HSE06 predicts that interstitial Fe in diamond cubic Si (Fd-3m) (charge +1, spin 3/2, about C3v symmetry, nucleus: Si with 4 Si at 2.35 to 2.36 Å, 4.56 Å from the atom with the most spin, mean of 3 alike) (remark: the isotropic part lacks core polarization) has a ²⁹Si principal hyperfine coupling constant (smallest in magnitude) of -2.49 MHz, a ²⁹Si principal hyperfine coupling constant (intermediate in magnitude) of -2.58 MHz and a ²⁹Si principal hyperfine coupling constant of largest magnitude of -3.72 MHz.